Simulation summary

Compound & Space group & Theory & 450 nm reflectance [%] & 550 nm reflectance [%] & 633 nm reflectance [%] & 650 nm reflectance [%] \\
\hline
CuAu$_{3}$Al$_{2}$ & C2/m & r2SCAN & 60 & 63 & 65 & 65 \\
Hf3MoB4 & Pm & r2SCAN & 47 & 49 & 47 & 47 \\